## O vacancy with added H and F near the interface of Si4O5N2 on Si(001), at a depth of 0.3 Å in amorphous Si4O5N2 from interface 1
DFT (r2SCAN) results
remark: one site in one model; its depth differs with its charge; this method missed its lab check
equilibrium Si-H bond length, charge state 0: 1.475 Å
harmonic ν(Si-H) at charge state 0: 2282 1/cm
fundamental Si-H stretch frequency (anharmonic), charge state 0: 2223 1/cm
harmonic ω(Si-D) at charge state 0: 1642 1/cm
anharmonically corrected Si-D stretch wavenumber for charge state 0: 1611 1/cm